Formula; Space group; Functional; Computed band gap [eV]
monoclinic Mg8SnSi3O16; Pm; PBEsol; 3.45